First-principles data

Task: estimate the r2SCAN result for tetragonal ordered Hf<sub>0.5</sub>Zr<sub>0.5</sub>O<sub>2</sub> in I4<sub>1</sub>md, #109 (remark: signs depend on the cell's orientation).
Answer: bare electronic contribution to r<sub>13</sub> 0.00 pm/V, bare electronic contribution to r<sub>51</sub> 0.00 pm/V and bare electronic contribution to r<sub>33</sub> 0.01 pm/V

Q: What does r²SCAN+U give for Sr3Mn2FeO9 in P-3m1?
A: The lattice vibrational free energy at 50 K is 58 meV/atom, the lattice vibrational free energy at 100 K is 56 meV/atom, the lattice vibrational free energy at 200 K is 47 meV/atom, the lattice vibrational free energy at 298 K is 29 meV/atom, the lattice vibrational free energy at 600 K is -64 meV/atom and the lattice vibrational free energy at 1000 K is -243 meV/atom.

Task: estimate the r²SCAN and r²SCAN+rVV10 result for C₈H₆CdClN₃O₃S in P2₁.
Answer: ω<sub>LO</sub>,max 3219 cm^-1

Task: estimate the r2SCAN result for tetragonal sodium octafluoroprotactinate(V) (Na<sub>3</sub>PaF<sub>8</sub>) in I4/mmm, #139.
Answer: ω<sub>LO</sub>,max 516 cm^-1

Q: What does r²SCAN+U give for orthorhombic Co1 Cs2 F6 K1 in Immm, #71?
A: The cesium phonon band centre is 62 cm^-1, the potassium phonon band centre is 157 cm^-1, the cobalt phonon band centre is 279 cm^-1 and the fluorine phonon band centre is 236 cm^-1.

Q: What does r²SCAN + SOC give for electrons in BaTa2O3(AsO4)2 in R-3m?
A: The Seebeck coefficient (1e+18 cm⁻³ doping, 900 K) is -643 uV/K, the Seebeck coefficient (1e+19 cm⁻³ doping, 900 K) is -446 uV/K, the Seebeck coefficient (1e+20 cm⁻³ doping, 900 K) is -254 uV/K and the Seebeck coefficient (1e+21 cm⁻³ doping, 900 K) is -132 uV/K.

Q: What does r²SCAN + SOC give for electron carriers in monoclinic C<sub>8</sub>H<sub>10</sub>K<sub>2</sub>N<sub>2</sub>Zn in C2/c, #15 (remark: The electrons are so heavy that they may hop rather than move in bands, which the calculation assumes)?
A: The Seebeck coefficient (1e+18 cm⁻³ doping, 900 K) is -777 uV/K, the Seebeck coefficient (1e+19 cm⁻³ doping, 900 K) is -579 uV/K, the Seebeck coefficient (1e+20 cm⁻³ doping, 900 K) is -380 uV/K and the Seebeck coefficient (1e+21 cm⁻³ doping, 900 K) is -183 uV/K.

Q: What does r²SCAN+rVV10 and r²SCAN give for Nb2O5 in P21/m?
A: The average ħω_LO is 80 meV.